## an N dangling bond (backed by two Si) near the interface of nitrided SiO2 on Si(110), 0.2 Å into the Si from interface 2
hybrid DFT (HSE06) results
remark: one site in one model; one charge is only metastable; the defect moves or rebonds away from this site; this method failed its lab check
(0/-1) charge transition level above the Si VBM: 1.39 eV
(0/-1) charge transition level below the CBM of Si: -0.26 eV
ε(0/-1) − E_VBM, a-SiO2: 5.03 eV
E_CBM(a-SiO2) − ε(0/-1): 2.44 eV

## an O vacancy near the interface of HfO2/SiO2 on Si(001), 2.1 Å into the amorphous SiO2 from interface 2, the first interface of SiO2 with HfO2, at a site bonded to 2 Si
hybrid DFT (HSE06) results
remark: one site in one model; one charge is only metastable; includes a wider rearrangement of the stack; not converged with the cell's size; this method missed its lab check
(+1/0) charge transition level above the Si VBM: -0.54 eV
(+1/0) charge transition level below the CBM of Si: 1.67 eV
ε(+1/0) − E_VBM, a-SiO2: 3.11 eV
E_CBM(a-SiO2) − ε(+1/0): 4.36 eV
ε(+1/0) − E_VBM, a-HfO2: 2.65 eV
E_CBM(a-HfO2) − ε(+1/0): 2.90 eV